[r²SCAN] MgCd₂NpO₆ [P2₁/c]: distance between the nearest neptunium and oxygen atoms = 2.05 Å, distance between the nearest magnesium and oxygen atoms = 2.08 Å, distance between the nearest cadmium and oxygen atoms = 2.25 Å